- NbTi2CN2(001) slab in Immm, orthorhombic, 4.6 Å slab: PBEsol γ_surf 2.8 J m⁻²
- CoNi2Al3 in Cmmm, (100) surface, 6.1 Å film: PBEsol γ_surf 1.9 J m⁻²
- In3PAs2(11-20) slab in P3m1, trigonal, 8.5 Å slab: PW91 (remark: doubtful: it includes the strain energy of another functional's geometry) γ_surf 0.5 J m⁻²
- CsCl-type RhY(110) slab, 19.1 Å slab: PBEsol γ_surf 1.4 J m⁻²
- AlFeCo2(110) slab in Fm-3m, cubic, 6.0 Å slab: SevenNet-0 (machine-learned potential) γ_surf 2.4 J m⁻²
- ZnLiPS4(100) slab in I-4, tetragonal, 11.4 Å slab: PET-OMat-S (machine-learned potential) γ_surf 0.2 J m⁻²
- ZnAgMg2(110) slab in Fm-3m, cubic, 9.4 Å slab: PBE γ_surf 0.7 J m⁻²
- orthorhombic NiGe(100) slab in Pnma, orthorhombic, 5.4 Å slab: PBE γ_surf 1.6 J m⁻²